DFT results

Crystal & Case & Functional & Remark & Segregation energy from an interstitial site in bulk Rh (negative if bound) (most stable site) [eV] \\
\hline
N solute atom in the Σ9 (114)/[1-10] symmetric tilt GB of face-centred cubic Rh & solute concentration at the boundary of 1 atom/1.23 nm² & RPBE & the same calculation in r2SCAN missed its lab check & -1.08 \\